formula	symmetry	theory	result
monoclinic Na₂PaPo₃	C2/m	r2SCAN+rVV10	mean Bader basin volume (Na) 10.5 Å³; mean Bader basin volume (Pa) 24.7 Å³; mean Bader basin volume (Po) 53.8 Å³
rhombohedral Sr₆Bi₂Al₁₂O₂₇	R3	DFT (r2SCAN)	mean Bader basin volume (Sr) 17.2 Å³; mean Bader basin volume (Bi) 20.6 Å³; mean Bader basin volume (Al) 3.5 Å³; mean Bader basin volume (O) 17.2 Å³
cubic MgNiPdSn	F4̄3m	DFT (r2SCAN)	mean Bader basin volume (Mg) 5.4 Å³; mean Bader basin volume (Ni) 16.4 Å³; mean Bader basin volume (Pd) 21.0 Å³; mean Bader basin volume (Sn) 19.5 Å³
monoclinic Ca₆PoSe₅	C2/m	r2SCAN+rVV10	mean Bader basin volume (Ca) 14.1 Å³; mean Bader basin volume (Po) 47.2 Å³; mean Bader basin volume (Se) 38.9 Å³
ScV4Mn5	P4/mmm	DFT (r2SCAN)	mean Bader basin volume (Sc) 12.8 Å³; mean Bader basin volume (V) 12.2 Å³; mean Bader basin volume (Mn) 16.9 Å³
KTlUO4	I4mm	DFT (r2SCAN)	mean Bader basin volume (K) 20.6 Å³; mean Bader basin volume (Tl) 29.8 Å³; mean Bader basin volume (U) 14.0 Å³; mean Bader basin volume (O) 15.8 Å³
monoclinic Y₅Ge₂O₁₂	C2/m	DFT (r2SCAN)	mean Bader basin volume (Y) 12.4 Å³; mean Bader basin volume (Ge) 6.1 Å³; mean Bader basin volume (O) 13.9 Å³
monoclinic La₅Se₅S₂	C2/m	r2SCAN+rVV10	mean Bader basin volume (La) 22.2 Å³; mean Bader basin volume (Se) 34.5 Å³; mean Bader basin volume (S) 31.7 Å³
orthorhombic CsPrCdTe₃	Cmcm	r2SCAN+rVV10	mean Bader basin volume (Cs) 39.8 Å³; mean Bader basin volume (Pr) 22.0 Å³; mean Bader basin volume (Cd) 22.8 Å³; mean Bader basin volume (Te) 49.2 Å³
C4H14I6N2Pb	P21/c	r2SCAN+rVV10	mean Bader basin volume (N) 13.1 Å³; mean Bader basin volume (H) 5.2 Å³; mean Bader basin volume (Pb) 26.5 Å³; mean Bader basin volume (C) 9.2 Å³; mean Bader basin volume (I) 50.7 Å³
La3Ni8Zn	R3m	DFT (r2SCAN)	mean Bader basin volume (La) 19.0 Å³; mean Bader basin volume (Ni) 13.9 Å³; mean Bader basin volume (Zn) 14.7 Å³
Pb4ZrTi3O12	I4mm	DFT (r2SCAN)	mean Bader basin volume (Pb) 20.1 Å³; mean Bader basin volume (Zr) 10.1 Å³; mean Bader basin volume (Ti) 7.3 Å³; mean Bader basin volume (O) 13.0 Å³
TlAgZrCl6	P-31c	r2SCAN+rVV10	mean Bader basin volume (Tl) 32.2 Å³; mean Bader basin volume (Ag) 19.8 Å³; mean Bader basin volume (Zr) 11.7 Å³; mean Bader basin volume (Cl) 32.2 Å³
cubic Fr₂KZnF₆	Fm3̄m	DFT (r2SCAN)	mean Bader basin volume (Fr) 36.6 Å³; mean Bader basin volume (K) 18.2 Å³; mean Bader basin volume (Zn) 7.4 Å³; mean Bader basin volume (F) 15.0 Å³
tetragonal BaCaLa₂Pt	P4/mmm	DFT (r2SCAN)	mean Bader basin volume (Ba) 42.7 Å³; mean Bader basin volume (Ca) 19.9 Å³; mean Bader basin volume (La) 44.8 Å³; mean Bader basin volume (Pt) 47.5 Å³
orthorhombic manganese(III) arsenate	Pnma	r2SCAN+U	mean Bader basin volume (Mn) 8.5 Å³; mean Bader basin volume (As) 7.5 Å³; mean Bader basin volume (O) 14.8 Å³
monoclinic MgCu₂Au₆	C2/m	DFT (r2SCAN)	mean Bader basin volume (Mg) 5.3 Å³; mean Bader basin volume (Cu) 12.2 Å³; mean Bader basin volume (Au) 19.3 Å³
Ca2Ag2Ga	Immm	DFT (r2SCAN)	mean Bader basin volume (Ca) 15.5 Å³; mean Bader basin volume (Ag) 28.7 Å³; mean Bader basin volume (Ga) 29.6 Å³
triclinic Ba₈Ga₁₀O₅(BO₃)₁₂	P1̄	DFT (r2SCAN)	mean Bader basin volume (Ba) 23.8 Å³; mean Bader basin volume (Ga) 8.7 Å³; mean Bader basin volume (B) 1.6 Å³; mean Bader basin volume (O) 15.9 Å³
ZnIn3	P4/mmm	DFT (r2SCAN)	mean Bader basin volume (Zn) 18.2 Å³; mean Bader basin volume (In) 25.0 Å³
monoclinic Ni₅RuRh₄	C2/m	DFT (r2SCAN)	mean Bader basin volume (Ni) 10.6 Å³; mean Bader basin volume (Ru) 13.7 Å³; mean Bader basin volume (Rh) 14.3 Å³
tetragonal Ti₃Al₅	I4/mmm	DFT (r2SCAN)	mean Bader basin volume (Ti) 12.6 Å³; mean Bader basin volume (Al) 17.7 Å³
monoclinic Tl₂SrBe₂F₈	C2	r2SCAN+rVV10	mean Bader basin volume (Tl) 25.6 Å³; mean Bader basin volume (Sr) 16.4 Å³; mean Bader basin volume (Be) 1.3 Å³; mean Bader basin volume (F) 14.3 Å³
orthorhombic LaRh₂GeN	Cmcm	DFT (r2SCAN)	mean Bader basin volume (La) 19.3 Å³; mean Bader basin volume (Rh) 17.6 Å³; mean Bader basin volume (Ge) 14.9 Å³; mean Bader basin volume (N) 11.9 Å³